DFT results

| formula | case | functional | remark | IR intensity per cell with the field normal to the surface [km/mol] |
|---|---|---|---|---|
| clean Si(111)-2×2 with adatoms | band of the symmetric Si-H stretch of SiH3 bonded to Si (2 modes per cell) at the reacting site after the step Si2H6(g) → SiH3* + SiH3* (at an adatom and the nearest rest atom (bare Si and bare Si)), 1.5 nm² per periodic cell | PBEsol | not checked against measurements; the product may have lower forms | 47 |
| amorphous SiO2 surface carrying 4.1 × 10¹⁴ OH/cm² | band of the C-H stretch of CH2 bonded to C and N (the higher in wavenumber of 2 such; one mode per cell) at the reacting site after the step O-H* + O-Hf(NEtMe)3* → (O)2Hf(NEtMe)2* + HNEtMe (earlier: Hf(NEtMe)4 binds at O-H and loses NEtMe as HNEtMe), 1.5 nm² per periodic cell | r²SCAN+rVV10 | not checked against measurements; one small patch, and a learned potential made the glass; the product may have lower forms | 0.3 |